Compound & Symmetry & Case & Functional & Mean transverse strain [%] \\
\hline
NiO$_2$F$_2$ & P$\bar{1}$, No. 2 & +2.4% uniaxial deformation along [010] & r2SCAN+rVV10 & -0.607 \\
ordered Sn$_{0.1}$Ge$_{0.3}$Si$_{0.6}$ & I$\bar{4}$m2, No. 119 & -1% uniaxial deformation along [110] & r2SCAN meta-GGA & 0.273 \\
PdNiGe & P4/nmm, No. 129 & +1.5% uniaxial deformation along [110] & r2SCAN meta-GGA & -0.407 \\
Zr$_3$N$_2$ & R$\bar{3}$m, No. 166 & -1.2% uniaxial deformation along [1$\bar{1}$00] & r2SCAN meta-GGA & 0.307 \\
AuInS$_2$ & R$\bar{3}$m, No. 166 & +1% uniaxial deformation along [0001] & r2SCAN meta-GGA & -0.454 \\
ordered Sn$_{0.6}$Si$_{0.3}$Ge$_{0.1}$ & R3m, No. 160 & -0.5% uniaxial deformation along [11$\bar{2}$0] & r2SCAN meta-GGA & 0.147 \\
B$_3$PAsSb & P3m1, No. 156 & -1.6% uniaxial deformation along [0001] & r2SCAN meta-GGA & 0.187 \\
Ni$_5$SiAs & P4/mmm, No. 123 & +1% uniaxial deformation along [001] & r2SCAN meta-GGA & -0.430 \\
wurtzite CdSe & - & +1.5% uniaxial deformation along [11$\bar{2}$0] & r2SCAN meta-GGA & -0.553 \\
CoSn$_2$ & I4/mcm, No. 140 & +3% uniaxial deformation along [110] & r2SCAN meta-GGA & -0.645 \\
InGaZnO4 & R3m & +0.75% uniaxial strain along [1-100] & r2SCAN meta-GGA & -0.261 \\
BiTeS & C2/m, No. 12 & +1.2% uniaxial deformation along [010] & DFT (PBEsol) & -0.413 \\
Si$_3$Ge$_2$Sn & I$\bar{4}$m2, No. 119 & +2.4% uniaxial deformation along [001] & r2SCAN meta-GGA & -0.622 \\
ZrSn$_2$S$_3$Se$_3$ & P3m1, No. 156 & +0.75% uniaxial deformation along [11$\bar{2}$0] & r2SCAN+D3(BJ) & -0.184 \\
Pt$_2$Te & P6$_3$/mmc, No. 194 & +1.5% uniaxial deformation along [1$\bar{1}$00] & r2SCAN meta-GGA & -0.583 \\
Sn$_2$Ge$_3$SiN$_8$ & R3m, No. 160 & +1.5% uniaxial deformation along [0001] & r2SCAN meta-GGA & -0.254 \\
alpha-SnO & P4/nmm, No. 129 & -2% uniaxial deformation along [110] & r2SCAN+D3(BJ) & 0.360 \\
Li$_2$Hg$_2$PSb & R3m, No. 160 & -1.5% uniaxial deformation along [1$\bar{1}$00] & r2SCAN meta-GGA & 0.449 \\
ZnHfO$_3$ & R3c, No. 161 & +0.75% uniaxial deformation along [1$\bar{1}$00] & r2SCAN meta-GGA & -0.245 \\
wurtzite BP & - & -1.6% uniaxial deformation along [11$\bar{2}$0] & r2SCAN meta-GGA & 0.134 \\
MgHgGe$_2$As$_4$ & I$\bar{4}$, No. 82 & -1.2% uniaxial deformation along [001] & r2SCAN meta-GGA & 0.422 \\
Cs$_3$AgTe & P6$_3$/m, No. 176 & -0.5% uniaxial deformation along [0001] & r2SCAN meta-GGA & 0.110 \\
CaAuAs & P$\bar{6}$m2, No. 187 & +1.5% uniaxial deformation along [1$\bar{1}$00] & r2SCAN meta-GGA & -0.505 \\
SrCaPt3Zn & R3m & -1.5% uniaxial strain along [1-100] & r2SCAN meta-GGA & 0.431 \\
CaYPt$_2$ & P4/mmm, No. 123 & -0.75% uniaxial deformation along [001] & r2SCAN meta-GGA & 0.208 \\
Ba$_2$CoGa & R3m, No. 160 & +1% uniaxial deformation along [11$\bar{2}$0] & r2SCAN meta-GGA & -0.421 \\
ScZrN$_2$ & P4/mmm, No. 123 & -0.5% uniaxial deformation along [110] & r2SCAN meta-GGA & 0.090 \\
Al$_3$P$_2$As & P3m1, No. 156 & -0.75% uniaxial deformation along [1$\bar{1}$00] & r2SCAN meta-GGA & 0.186 \\
Y$_6$WO$_{12}$ & R$\bar{3}$, No. 148 & +1.2% uniaxial deformation along [0001] & HSE06 hybrid DFT & -0.316 \\
Ga2Sb & P63/mmc & +1.2% uniaxial strain along [0001] & r2SCAN meta-GGA & -0.288 \\
akimotoite (MgSiO$_3$) & - & +4.5% uniaxial deformation along [0001] & r2SCAN meta-GGA & -0.483 \\
InAlS$_3$ & R3c, No. 161 & -3% uniaxial deformation along [0001] & r2SCAN meta-GGA & 0.690 \\